Crystal	Symmetry	Case	Method	Remark	Result
one Hf atom on defect-free freestanding single-layer 1T-PtSe₂	-	-	RPBE on r2SCAN+rVV10 geometries	the same calculation in r2SCAN+rVV10 missed its lab check; may not be converged	ETS − E_free atom for penetration through the sheet -5.41 eV
diamond cubic Si	Fd-3m	interstitial Os, charge +1, spin 1/2, about D2d symmetry, nucleus: Si with 4 Si at 2.35 to 2.36 Å, 4.5 Å from the atom with the most spin, mean of 8 alike	HSE06	sensitive to the k-mesh; the isotropic part lacks core polarization	smallest-magnitude principal value of the ²⁹Si hyperfine tensor -4.20 MHz; intermediate-magnitude principal value of the ²⁹Si hyperfine tensor -4.54 MHz; ²⁹Si principal hyperfine coupling constant of largest magnitude -5.46 MHz
gaseous SiF2(OH)	-	name: difluoro(hydroxo)silicon	CCSD(T)//ωB97X-D3(BJ)	not checked against measurements	vertical ionization energy 9.73 eV; ionization energy (adiabatic) 8.20 eV; EA_vert 1.27 eV; adiabatic electron affinity EA_ad 2.03 eV; vertical electron detachment energy of the anion 2.97 eV
pristine Ru(0001)	-	surface Ru atom (bonded to H and 9 Ru, and to C of the adsorbate; level with the adsorbate-free surface's top heavy atom; one of 2 alike) beside intact adsorbed MgCp2, coverage 0.99 per nm²	PBEsol ΔSCF on r2SCAN+rVV10 geometries	its lab check passed, but had no case like this; partly dissociated, with a bond stretched by over 18%	binding energy Eb of the ruthenium 3d5/2 level with respect to the Fermi energy after calibration to one experimental line 279.74 eV; ΔEB(Ru 3d5/2) relative to the substrate line -0.26 eV
otherwise clean GaAs(110)	-	reaction C2H5* → H* + C2H4(g) (β-hydride elimination; the group's β H atom goes to a surface As atom that is bonded to its site) at two bonded surface atoms (Ga-C2H5 and bare As), 1.35 nm² cell	HSE06-D3(BJ)//r2SCAN+rVV10	not checked against measurements	activation energy 1.52 eV; reverse barrier from the adsorbed products 0.49 eV; energetic span δE, max(Ej − Ei) with state j after state i, desorption included 1.60 eV
2H-moly disulfide	P6₃/mmc	N_S center, 2H polytype, at the measured lattice, charge 0, C3v symmetry, local vibrational mode: the 2nd highest of 3, 2-fold degenerate	r2SCAN	-	vibrational frequency in the harmonic approximation 558 cm⁻¹; harmonic frequency from the reduced set of displacements used to compare functionals 562 cm⁻¹; ν̃_harm (¹⁴N → ¹⁵N at the defect's N) 541 cm⁻¹
a-Al₂O₃ (7.2 OH/nm²)	-	reaction [C4H12NSi]* + Ru(tmm)(CO)3 → [C4H12NSi]Ru(tmm)(CO)2* + CO (Ru(tmm)(CO)3 = tricarbonyl(trimethylenemethane)ruthenium) at a full inhibitor layer of bis(dimethylamino)dimethylsilane (bound by SiMe2(NMe2)2 + H* → SiC4H12N* + C2H7N; 1.8 per nm²), 1.11 nm² cell, gas at 10 Pa	transition-state theory on HSE06-D3(BJ)//r2SCAN+rVV10	not checked against measurements; an unconfirmed saddle; one patch of a glass that a learned potential made; the slab has a lower form; with estimated vibrations	log10 of net reaction events per site per second at 150 °C, disregarding competing reactions -20.4; log10 of net reaction events per site per second at 250 °C, disregarding competing reactions -16.8; log10 of net reaction events per site per second at 350 °C, disregarding competing reactions -14.4
monoclinic (P21/c) Hf0.5Zr0.5O2 with S on 3.12% of the anion sites	-	stress-free, one quasi-random Hf16Zr16O62S2 cell	r2SCAN+rVV10	not checked against measurements	energy above the polar orthorhombic phase (Pca2_1) -47.3 meV per formula unit
initially bare Al(111), after adsorbing 10.9 I per nm²	-	0.83 nm² cell	r2SCAN+rVV10	a rebuilt layer, which a real surface needn't reach; from a provisional projection	mean ICOHP per I–Al bond, added I with 1 Al neighbours -5.97 eV; mean iodine–aluminum bond order (ICOBI) for added iodine bound to 1 Al 1.02
In3AlAs4	P-43m	Zn on In's site, an ordered alloy	DD-RSH-CAM	this method missed its lab check	most positive stable charge state 0.00 e; minimum stable charge state -1 e
O_i in a-Ga-Zn-O (Ga:Zn = 1:1)	-	at a site where it rests at charge 0 as a peroxide ion, with O bonded to Zn at 1.99 Å, Ga at 2.01 Å, and O bonded to Ga at 1.89 Å	HISS	a learned potential made the glass; not checked against measurements, and a related check on crystals missed; a single hole may be bound too weakly; one site in one model; includes a lasting rearrangement of the glass	(0/-1) thermodynamic transition level below the conduction band edge 1.41 eV; (-1/-2) thermodynamic transition level below the conduction band edge 1.94 eV; (0/-1) thermodynamic transition level above the valence band edge 2.46 eV; (-1/-2) thermodynamic transition level above the valence band edge 1.93 eV
amorphous TiO2 with 4.1 OH per nm²	-	reaction C3H9Si* + H2 → C3H10Si + H* at a full inhibitor layer of (dimethylamino)trimethylsilane (bound by SiMe3(NMe2) + H* → SiC3H9* + C2H7N; 3.4 per nm²), 1.46 nm² cell	r2SCAN+rVV10	one patch of a glass that a learned potential made	qB(reacting O, TS) from Bader charge analysis -1.21 e; qB(reacting Si, TS) from Bader charge analysis 2.90 e
aluminium nitride (AlN)	P6₃mc	ordered alloy with gallium at a site fraction x = 1/8 on the aluminum sublattice, wurtzite structure, neutral Al7GaN8 cell of symmetry P3m1, in shear on (10-10) along [-12-10], other stresses relaxed	r2SCAN	-	strain perpendicular to the slip plane at a shear strain of 21% 2.8 %; strain perpendicular to the slip plane at a shear strain of 24.5% 3.4 %; strain perpendicular to the slip plane at a shear strain of 26.2% 3.6 %; strain perpendicular to the slip plane at a shear strain of 28% 3.9 %
Cu(CF3C(O)CC(CF3)O)(hfac) adsorbed on Cu(111)	-	hfac: hexafluoroacetylacetonate	rev-vdW-DF2	this method missed its lab check	formation energy (reference states: Cu(s), H₂O(g), CH₄(g), HF(g), H₂(g)) 19.46 eV
wurtzite AlN with Be on 2.08% of the cation sites and O on 2.08% of the anion sites	-	stress-free, one quasi-random Al47BeN47O cell, single domain	LDA	not checked against measurements	elastic stiffness coefficient c11 (Voigt notation) 388 GPa; elastic stiffness coefficient c12 (Voigt notation) 140 GPa; elastic stiffness coefficient c13 (Voigt notation) 111 GPa; elastic stiffness coefficient c33 (Voigt notation) 368 GPa; elastic stiffness coefficient c44 (Voigt notation) 114 GPa
gas-phase reaction ZrCl3(StBu) → ZrCl3 + StBu	-	-	a collision-limit estimate on ωB97M-V//PBE0-D3(BJ)	not checked against measurements	log10 of the upper-bound first-order rate constant (s⁻¹) in the high-pressure limit at 200 °C -19.2; log10 of the upper-bound first-order rate constant (s⁻¹) in the high-pressure limit at 300 °C -12.5; log10 of the upper-bound first-order rate constant (s⁻¹) in the high-pressure limit at 400 °C -7.8